DFT results

| Formula | Symmetry | Case | Functional | Third-order force as a percentage of the second-order force for classical thermal displacements | % of heat-carrying phonon scattering from 4ph processes | Wigner coherence term as a percentage of total κ_L |
|---|---|---|---|---|---|---|
| SrBiO2F | P2_1/m | at 300 K | r²SCAN | 18 | 9 | 8 |
| CaB4S7 | Pmn2_1 | at 300 K | r²SCAN | 13 | 11 | 14 |
| FeU2S5 | C2/c | at 300 K | r²SCAN | 17 | 5 | 10 |
| RhSnS | P2_1/c | at 300 K | r²SCAN | 16 | 2 | 1 |
| ordered K1.5Na0.5ThO3 | C2/c | at 300 K | r²SCAN | 17 | 14 | 18 |
| Na4Cd2Si3O10 | C2/c | at 600 K | r²SCAN | 22 | 26 | 51 |
| Cr2O(PO4) | C2/c | at 600 K | r2SCAN+U | 20 | 33 | 23 |
| Ca2ZrSe4 | Pbam | at 300 K | r2SCAN+rVV10 | 20 | 18 | 20 |
| Ba2SrBi2 | Cmc2_1 | at 600 K | r2SCAN+rVV10 | 28 | 15 | 30 |
| AgNb3O8 | Ibam | at 300 K | r²SCAN | 13 | 11 | 41 |
| Zn2GeS4 | I-42m | at 300 K | r²SCAN | 17 | 10 | 1 |
| CuCo4InSe8 | F-43m | at 600 K | r²SCAN | 21 | 9 | 6 |
| ordered Sr0.5Ca0.5As | P-62m | at 600 K | r2SCAN+rVV10 | 29 | 8 | 9 |
| Ca2PN3 | Cmce | at 600 K | r²SCAN | 19 | 12 | 17 |
| CoAuO2 | P6_3/mmc | at 300 K | r2SCAN+U | 14 | 9 | 0.00 |
| PtGeS | Pca2_1 | at 600 K | r²SCAN | 17 | 6 | 1 |